Computed values

## BaZnGa6 in P4/mmm
r2SCAN results
remark: metallic, and in good metals electrons carry most of the heat
carrier thermal conductivity at 300 K according to the Wiedemann–Franz law: 37 W/(m·K)
Pugh ratio (K/G): 1.76
longitudinal sound velocity: 4.04 km/s
transverse wave speed cT: 2.29 km/s
mean acoustic wave velocity: 2.55 km/s
ΘD: 277 K
lower limit of lattice thermal conductivity: 0.64 W/(m·K)

## Pd2CuSb in Fm-3m
r2SCAN results
imaginary part of the interband dielectric function at 0.5 eV: 61
imaginary part of the interband dielectric function at 0.75 eV: 22
imaginary part of the interband dielectric function at 1 eV: 12
imaginary part of the interband dielectric function at 1.25 eV: 8.5
imaginary part of the interband dielectric function at 1.5 eV: 3.9
imaginary part of the interband dielectric function at 2 eV: 9.0

## Ti4C2SbAs in P-6m2
r2SCAN results
reflectivity (450 nm): 39 %
reflectivity (550 nm): 46 %
reflectivity (633 nm): 54 %
reflectivity (650 nm): 53 %

## SrMgIn in P4/nmm
r2SCAN results
CIELAB lightness L*: 83
a*: -4
color parameter b*: 14
C*: 15